Simulation summary

[PBEsol on rescaled r2SCAN geometries] aluminum (space group Fm-3m), unsupported (111) film with a thickness of 1.84 nm, made, 8-layer slab: density of states at the Fermi level = 0.399 states/(eV atom)
[RPBE//rev-vdW-DF2] IrSi(011) surface step from IrCl2* + H* to IrCl* + HCl* (terminating layer Si, crystal axes b < a < c): activation barrier from the separately adsorbed reactants = 0.77 eV
[transition-state theory on r2SCAN+rVV10] 4H-SiC(11-20) with all other sites capped by H, reaction H2O(g) → OH* + H* (dissociative adsorption; OH goes to the Si atom and H to the C atom) at two bonded surface atoms (bare Si and bare C), lateral cell area of 1.07 nm² (remark: this method missed its lab check on barriers): log10 of the rate of crossing the barrier in s⁻¹ (from the gas at 1 Torr, per free site, 1600 °C) = 4.8, log10 of the rate constant of crossing the barrier in s⁻¹ (from the adsorbed state, 1350 °C) = 12.6, log10 of the rate constant of crossing the barrier in s⁻¹ (from the adsorbed state, 1600 °C) = 12.7
[ωB97M-V/C-PCM//B3LYP-D4] reaction of HCl with GeCl3–OGeH3 (model compound for GeO2) that cleaves the Ge–O linkage in aqueous solution, associative mechanism, 3 additional explicit waters, preformed etchant complex at 1 mol/L (remark: this method missed its lab check; the change with temperature is unreliable): log10 of the Eyring rate per bond in s⁻¹ (80 °C, 1 mol/L of preassociated etchant) = 4.4
[r2SCAN] lanthanum and cerium co-doped monoclinic HfO2 (P21/c) on 6.25% and 3.12% of cation sites respectively, with 1.56% of O sites vacant for charge compensation, zero stress, one Hf29La2CeO63 special quasirandom structure (SQS): mean static permittivity (at fixed strain) = 19.4, lowest principal static permittivity (at fixed strain) = 16.4, middle principal static permittivity (at fixed strain) = 20.3, highest principal static permittivity (at fixed strain) = 21.6
[PBEsol] diffusion of the Ti vacancy in bulk C54 TiSi2 (remark: the same calculation in r2SCAN missed its lab check): migration barrier = 3.84 eV
[rev-vdW-DF2] bare (-111)-oriented monoclinic ZrO2 surface, ordered monolayer of the sulfonic acid C8H18O3S (R-SO3H → RSO3* + H*, R = octyl, H* on a surface anion), coverage 4.51 molecules nm⁻², 2 per surface cell (remark: not checked against measurements): reaction energy per molecule (from the uncoated surface and the gas, negative if favourable) = -2.76 eV, reaction energy per area (from the uncoated surface and the gas, negative if favourable) = -12.4 eV/nm²
[PBEsol ΔSCF on r2SCAN+rVV10 geometries] amorphous Al2O3 with 7.2 OH per nm², surface Al atom (bonded to 4 O; 2.9 Å below the adsorbate-free surface's top heavy atom) beside reacted CF2 (turned into CH2F2O (with H2O from the slab, with no bond to the surface)), coverage 0.90 per nm² (remark: its lab check passed, but had no case like this; one small patch, and a learned potential made the glass; the surface is metastable, as it has a lower form; its calibration, in a metal, may not carry over; other products may be lower): core-level Al 2p3/2 binding energy (from the vacuum level of the adsorbate-free surface, calibrated to one measured line) = 79.31 eV
[optB86b-vdW on r2SCAN geometries] Nb4N3 (space group I4/mmm), cobalt diffusion by exchange with a vacancy, Nb-substitutional, in a pair with V_Nb, rich limits at Δμ_i = 0 or zero vacancy formation energy, whichever is reached first, without other compounds (remark: the same calculation in r2SCAN missed its lab check; a lower path may be missing; diffusion in real samples may be far faster): activation energy of diffusion with equilibrium vacancies (Nb-rich) = 4.88 eV, activation energy of diffusion with equilibrium vacancies (N-rich) = 2.86 eV
[rev-vdW-DF2] free-standing 2H-MoSe2 monolayer with Ru at the Mo site (remark: not checked against measurements): formation energy when neutral (from hcp Ru and bcc Mo) = 2.26 eV
[r2SCAN with half a core hole] InGaZnO4 in the amorphous state, O atom (of a hydroxyl; neighbours Zn at 2.08 Å (which has 4 O), Ga at 2.13 Å (5 O), In at 2.18 Å (5 O); H at 0.974 Å; 0.97 Å from the defect) at interstitial H (charge +1; as a hydroxyl; nearest metals Zn at 2.5 Å, Ga at 2.5 Å, In at 2.6 Å, In at 3.4 Å and In at 3.4 Å) (remark: such values missed their lab check; a learned potential made the glass): shift of the onset of the O K-edge absorption (relative to the same atom without the defect) = 2.36 eV, shift of the centroid of the O K-edge absorption (relative to the same atom without the defect) = 0.83 eV
[PBEsol + Kubo-Greenwood] ZrSi2 (space group Cmcm), randomly placed interstitial O atoms, 11.8 per 100 lattice sites, atoms at rest, averaged over directions (remark: not checked against measurements): residual resistivity = 162 μΩ cm, residual resistivity per defect concentration = 14 μΩ cm per % of sites
[ωB97M-V//ωB97X-D3(BJ)] gaseous AsO2(OH), name: hydroxodioxoarsenic: O 2p share of the extra electron's orbital in the relaxed anion = 55 %, As 4p share of the extra electron's orbital in the relaxed anion = 18 %, As 4s share of the extra electron's orbital in the relaxed anion = 18 %, share of the extra electron's orbital in the relaxed anion that lies outside the free atoms' occupied shells = 7 %, root-mean-square radius of the extra electron's orbital in the relaxed anion = 1.8 Å
[r2SCAN+rVV10//rev-vdW-DF2] reaction AlH2(Cp)* → AlH2* + (Cp)* on Al/Sc-terminated Al3Sc(111) (remark: this method puts whole depositions too far uphill): reaction energy (each species adsorbed separately) = -0.92 eV
[binary-encounter-Bethe (BEB) theory on Hartree-Fock orbitals with an ωB97M-V threshold] gaseous Si(OMe)3, name: trimethoxosilicon (remark: not checked against measurements): total electron-impact ionization cross section at 50 eV = 13.7 Å², total electron-impact ionization cross section at 70 eV = 15.0 Å², total electron-impact ionization cross section at 100 eV = 15.1 Å², total electron-impact ionization cross section at 200 eV = 12.4 Å², total electron-impact ionization cross section at 500 eV = 7.50 Å², total electron-impact ionization cross section at 1000 eV = 4.60 Å²
[ωB97M-V//r2SCAN+rVV10] silicon (100)-(2×1) with a single hydrogen on each dimer atom, etch step (*Si)SiCl3 + HCl(g) → *SiH + SiCl4(g) (HCl breaking the last Si-Si back bond; once the site has reacted with 2 HCl), A = 1.18 nm² per surface cell (remark: not checked against measurements): adsorption energy before reaction (negative if bound) = -0.17 eV